At the HISS level, the point defect Au_Al in wurtzite AlN (N↑ − N↓ equivalent to 2 μB at q = 0 and 1 μB at q = -1) (remark: from an extrapolated curve; such barriers missed their lab check, and real ones can be far lower) shows a hole capture barrier E_b (classical, CCD, initial charge state q = -1) of 1.63 eV.
According to DD-r2SCAN, the Ga_In-v_In associate in c-In₂O₃ (at In sites with 6 O neighbors (average 2.19 Å) and 6 O neighbors (average 2.19 Å), spin moment 3 μB in the +2 charge state and 2 μB in the +1 charge state) (remark: the same atoms are lower as another defect; the host also self-traps holes; such barriers missed their lab check, and real ones can be far lower) has a hole capture barrier E_b (classical, CCD, initial charge state q = +1) of 0.00 eV and a Marcus barrier for hole capture in charge state +1 of 0.00 eV.
According to HSE06, a vacancy of O in rutile TiO2 (P42/mnm) (net spin 0 μB at charge +2 and 1 μB at charge +1) (remark: depends on the cell's size; the host also self-traps holes; such barriers missed their lab check, and real ones can be far lower) has a hole capture barrier E_b (classical, CCD, initial charge state q = +1) of 1.52 eV.
According to DD-r2SCAN, Si on Hf's site next to W on Hf's site in monoclinic HfO2 (P21/c) (net spin 0 μB at charge +2 and 1 μB at charge +1) (remark: the host also self-traps holes; such barriers missed their lab check, and real ones can be far lower) has a hole capture barrier E_b (classical, CCD, initial charge state q = +1) of 1.92 eV and a Marcus barrier for hole capture in charge state +1 of 1.69 eV.
At the DD-r2SCAN level, the Ca_Ga-P_N associate in α-GaN (total magnetic moment 0 μB for q = +1 and 1 μB for q = 0, metastable configuration at q = +1) (remark: it has rearranged away from the named sites; one vibration describes it poorly; such barriers missed their lab check, and real ones can be far lower) shows a classical electron-capture energy barrier from the crossing of the configuration-coordinate curves, initial charge +1 of 0.00 eV.
According to r²SCAN, the C_Si-Ge_Si associate in beta-Si₃N₄ (N↑ − N↓ equivalent to 1 μB at q = -1 and 0 μB at q = -2) (remark: from an extrapolated curve; such barriers missed their lab check, and real ones can be far lower) has a hole capture barrier E_b (classical, CCD, initial charge state q = -2) of 0.76 eV.
According to DD-r2SCAN, the N_O-Sn_Ga associate in InGaZnO₄ (P2/m, No. 10) (cations ordered, O site, first shell of 2 Ga + 2 Zn with mean distance 2.03 Å, m_tot = 1 μB at q = +1 and 0 μB at q = 0, metastable (not lowest-energy) state at q = 0) (remark: such barriers missed their lab check, and real ones can be far lower) has a classical electron-capture energy barrier from the crossing of the configuration-coordinate curves, initial charge +1 of 0.14 eV, a ΔE_b for e⁻ capture (Marcus), initial charge state +1 of 0.15 eV, a hole capture barrier E_b (classical, CCD, initial charge state q = 0) of 0.38 eV and a Marcus barrier for hole capture in charge state 0 of 0.17 eV.
At the HSE06 level, Pd on Zr's site in monoclinic ZrO2 (P21/c) (net spin 1 μB at charge -3 and 0 μB at charge -4) (remark: it has rearranged away from the named sites; a lower electronic state was found; the carrier changes its orbital on the way; one vibration describes it poorly; the host also self-traps holes; from an extrapolated curve; such barriers missed their lab check, and real ones can be far lower) shows a hole capture barrier E_b (classical, CCD, initial charge state q = -4) of 1.88 eV.
According to DD-r2SCAN, the point defect Rh_Hf in HfZrO₄ (Pc, No. 7) (total magnetic moment 1 μB for q = -2 and 0 μB for q = -3, metastable configuration at q = -2) (remark: the host also self-traps holes; from an extrapolated curve; such barriers missed their lab check, and real ones can be far lower) has a hole capture barrier E_b (classical, CCD, initial charge state q = -3) of 2.27 eV.
At the r²SCAN level, the P_C-P_Si associate in 4H-SiC (P6₃mc, No. 186) (hk pair with h on the C sublattice and k on the Si sublattice, net magnetic moment 0 μB when the charge is +2 and 1 μB when it is +1) (remark: one charge is never the lowest (negative U); the pair isn't bound at some charges; such barriers missed their lab check, and real ones can be far lower) shows a hole capture barrier E_b (classical, CCD, initial charge state q = +1) of 0.54 eV.
At the r²SCAN level, the F_O-Mg_Si associate in alpha-quartz SiO₂ (N↑ − N↓ equivalent to 1 μB at q = +2 and 0 μB at q = +1) (remark: it has rearranged away from the named sites; the spin is unsure; one charge would lose its carrier to a band; such barriers missed their lab check, and real ones can be far lower) shows a hole capture barrier E_b (classical, CCD, initial charge state q = +1) of 0.45 eV.
According to DD-r2SCAN, the Al_Si-B_Si associate in diamond cubic Si (Fd-3m, No. 227) (N↑ − N↓ equivalent to 0 μB at q = 0 and 1 μB at q = -1) (remark: from an extrapolated curve; such barriers missed their lab check, and real ones can be far lower) has a classical electron-capture energy barrier from the crossing of the configuration-coordinate curves, initial charge 0 of 2.22 eV.
At the r²SCAN level, the point defect Ru_Zn in wurtzite ZnO (P6₃mc, No. 186) (N↑ − N↓ equivalent to 1 μB at q = +3 and 0 μB at q = +2) (remark: one charge would lose its carrier to a band; such barriers missed their lab check, and real ones can be far lower) shows a hole capture barrier E_b (classical, CCD, initial charge state q = +2) of 0.36 eV.